First-principles data

Q: What does MACE-MPA-0 (machine-learned potential) give for silver indium bismuth oxide (Ag$_3$InBi$_2$O$_6$) (C2/m) (remark: doubtful: the cell and its end members may not have kept one structure)?
A: The energy of mixing from AgInO2 and AgBiO2 in the R-3m structure is 5.264 meV/atom.

Task: estimate the DFT-r2SCAN result for silver indium bismuth oxide (Ag$_3$In$_2$BiO$_6$) (C2/m) (remark: doubtful: the cell and its end members may not have kept one structure).
Answer: energy of mixing from AgInO2 and AgBiO2 in the R-3m structure -5.158 meV/atom